DFT results

formula	case	functional	remark	ΔE(9→6), negative when favorable [eV]
clean silicon (001) 2×1 surface under an equibiaxial in-plane strain of +1.5%	neutral Ga atom on Si's site, periodic surface cell, 2.44 nm²	rev-vdW-DF2//r2SCAN+rVV10	r2SCAN+rVV10 missed its lab check; a bare dimer is flat rather than buckled in some state; may include the trapping of the dopant's carrier; on this stretched face a flat dimer may be lower	-0.03